Simulation summary

- PtRu3GeSi3 (Pm, monoclinic): MACE-MPA-0 (machine-learned potential) lowest optical-branch frequency at the BZ center (negative for an imaginary mode) 85.17 1/cm
- ordered Al0.25Ga0.75P (P-43m, cubic), (001) biaxial strain, ε = -3%: GFN1-xTB (tight binding) lowest optical-branch frequency at the BZ center (negative for an imaginary mode) 87.36 1/cm
- CuTe2Br, 2D sheet, lattice parameters set to CuTe2Cl values: PBEsol lowest optical-branch frequency at the BZ center (negative for an imaginary mode) 41.09 1/cm
- In6GaSb2As5 (R3m, rhombohedral): PET-MAD-S 1.6 (machine-learned potential) lowest optical-branch frequency at the BZ center (negative for an imaginary mode) 22.99 1/cm
- LiSbO3 (R-3, rhombohedral), lattice parameters set to LiBiO3 values: PBEsol lowest optical-branch frequency at the BZ center (negative for an imaginary mode) 131.7 1/cm, average high-frequency dielectric constant 3.817, direction-averaged n(0) 1.954, refractive index difference n_e − n_o -0.268
- Ag3Cl2Br (Immm, orthorhombic): PET-OMat-S (machine-learned potential) lowest optical-branch frequency at the BZ center (negative for an imaginary mode) 35.06 1/cm
- HfNbCN (P-6m2, hexagonal): PBEsol lowest optical-branch frequency at the BZ center (negative for an imaginary mode) 185.3 1/cm
- TiS2 (P-3m1): PBE+D3(BJ) lowest optical-branch frequency at the BZ center (negative for an imaginary mode) 165.8 1/cm
- wurtzite AlP (P63mc): r²SCAN lowest optical-branch frequency at the BZ center (negative for an imaginary mode) 112.6 1/cm
- ordered Cd0.5Hg0.5Se (R3m, rhombohedral): Stillinger-Weber (force field) lowest optical-branch frequency at the BZ center (negative for an imaginary mode) 58.80 1/cm
- InAlN2 (P3m1), -0.5% biaxial strain in the (0001) plane: PBEsol lowest optical-branch frequency at the BZ center (negative for an imaginary mode) 140.9 1/cm
- AlBN2 (P3m1), at 8 GPa: AM05 lowest optical-branch frequency at the BZ center (negative for an imaginary mode) 300.6 1/cm, average high-frequency dielectric constant 4.883
- ordered AlSe0.5S0.5, 2D sheet, ε_biax = +1% in plane: r²SCAN lowest optical-branch frequency at the BZ center (negative for an imaginary mode) 77.59 1/cm
- Ti3Hf3Al2C4 (P-3m1): PET-OMat-S (machine-learned potential) lowest optical-branch frequency at the BZ center (negative for an imaginary mode) 47.64 1/cm
- ZrV4N5 (I4/mmm, tetragonal): GFN1-xTB (tight binding) lowest optical-branch frequency at the BZ center (negative for an imaginary mode) -108.0 1/cm
- ordered W0.5Mo0.5Te2, 2D sheet: PET-MAD-S 1.6 (machine-learned potential) lowest optical-branch frequency at the BZ center (negative for an imaginary mode) 64.17 1/cm
- KLaHf2O6 (Amm2, orthorhombic), initial space group Amm2: MACE-MPA-0 (machine-learned potential) lowest optical-branch frequency at the BZ center (negative for an imaginary mode) -30.76 1/cm
- wurtzite GaN (P63mc), +2% biaxial strain in the (0001) plane, other dimensions held: Stillinger-Weber (force field) lowest optical-branch frequency at the BZ center (negative for an imaginary mode) 171.4 1/cm
- ZrCoAuIn (P4mm): PET-OMat-S (machine-learned potential) lowest optical-branch frequency at the BZ center (negative for an imaginary mode) 65.01 1/cm
- InSe (R3m): PBE+D3 lowest optical-branch frequency at the BZ center (negative for an imaginary mode) 40.73 1/cm
- MoS2, 2D sheet, in-plane uniaxial ε = +1.5%, ⊥ shortest lattice translation: REBO (force field) lowest optical-branch frequency at the BZ center (negative for an imaginary mode) 281.8 1/cm
- rock-salt CsBr (Fm-3m), -4.5% biaxial strain in the (001) plane, other dimensions held: PBE+D4 lowest optical-branch frequency at the BZ center (negative for an imaginary mode) 64.57 1/cm
- Ca3BPO3 (P63/mmc): PBEsol lowest optical-branch frequency at the BZ center (negative for an imaginary mode) 80.91 1/cm
- NiCu2Li (P4/mmm, tetragonal), lattice parameters set to NiCu2Zn values: PET-OMat-S (machine-learned potential) lowest optical-branch frequency at the BZ center (negative for an imaginary mode) 143.9 1/cm